Calculated properties

Within DFT-HSE06, the P 2p3/2 XPS peak of TaO(PO₄) (tantalum oxyphosphate) [#62] is found to have a binding energy EB (E_VBM = 0) of 130.58 eV.
Within DFT-r2SCAN, the B 1s core level of Ba3Si2B6O16 [P-1] (reference: ZrB2, in space group 191) is found to have a binding energy EB (E_VBM = 0) of 189.82 eV, a core-level binding energy shift of 1.92 eV, an initial-state core-level shift of -1.12 eV and a final-state screening contribution to the chemical shift of 3.04 eV.
Within DFT-r2SCAN, the V 2p core level of patronite VS4 [C2/c] (reference: vanadium, in space group 229) is found to have a binding energy EB (E_VBM = 0) of 513.23 eV, a core-level binding energy shift of 1.13 eV, an initial-state core-level shift of 0.43 eV and a final-state screening contribution to the chemical shift of 0.70 eV.
The Sc 2p XPS peak of ordered Sc₀.₂₅Ga₀.₇₅N [#8] (reference: scandium, in space group 194) was studied in DFT-r2SCAN, where its binding energy EB (E_VBM = 0) equals 397.51 eV, its core-level binding energy shift equals -0.79 eV, its initial-state core-level shift equals -2.89 eV and its final-state screening contribution to the chemical shift equals 2.09 eV.